First-principles data

We ran PBE0-D3(BJ)//ωB97X-D3(BJ) on the gas-phase dissociation InMe2(NC4H8) → InMe2 + NC4H8 (ligand: pyrrolidino) (remark: not checked against measurements) and found that its bond dissociation energy (BDE) at 0 K is 2.48 eV.